First-principles data

vacant O site near the junction of HfSiO4 with the (001) surface of Si, 0.9 Å into the amorphous HfSiO4 from interface 1, the upper (001) face of Si against HfSiO4, total charge 0, reaction: Si-Si + H2 → Si-H + H-Si by r2SCAN+rVV10 (remark: one path at one site in one model; not checked against measurements) -> relative energy of the initial state (zero: separated neutral site and H2 gas molecule) 0.12 eV, saddle-point energy relative to the neutral site and H2 at infinite separation 1.56 eV, energy of the final state with respect to the neutral site plus free H2 -0.41 eV
vacant O site near the junction of SiO2 with the (110) surface of Si, 0.1 Å into the Si from interface 1, total charge 0, reaction: Si-Si + H2 → Si-H + H-Si by RPBE (remark: one path at one site in one model; not checked against measurements) -> relative energy of the initial state (zero: separated neutral site and H2 gas molecule) 0.34 eV, saddle-point energy relative to the neutral site and H2 at infinite separation 2.54 eV, energy of the final state with respect to the neutral site plus free H2 0.24 eV